With DFT (PBEsol), we obtain for Hf substituting for Zr (13-fold site) in Zr6CoSn2 (space group P-62m) (1 in 18) a substitution energy of 0.20 eV.
Calculations on ZnMoO4 (space group C2/c) with rVV10 yield a minimum optical phonon frequency ω_min at the Γ point (imaginary modes negative) of 63.82 1/cm.
With r2SCAN meta-GGA, we obtain for V_Pt⁰ (site 2 of 3) in Pt₄Th₃ (space group R3̄, rhombohedral) (28-atom cell) a density of states within about 0.4 eV of the Fermi energy of 0.634 states/eV per atom.
Calculations on Cl_Te (site 5 of 7) in ZnCd₅MgTe₇ (space group R3m, rhombohedral) (1 in 21) with mBEEF yield a calculated HOMO-LUMO energy gap ΔE_HL of 0.000 eV.